| Crystal | Space group | Method | Pressure dependence of the mean index of refraction d⟨n⟩/dP [10⁻³ per GPa] | Largest stress-optical coefficient [per TPa] | Maximum M_2 (longitudinal acoustic mode) [10⁻¹⁵ s³/kg] | Maximum Brillouin figure of merit n⁷p²/(ρv) [10⁻⁹ m² s/kg] |
|---|---|---|---|---|---|---|
| CsGaTe2 | C2/c | r2SCAN+rVV10 | 113.40 | 80.3 | 552.6 | 3005.5 |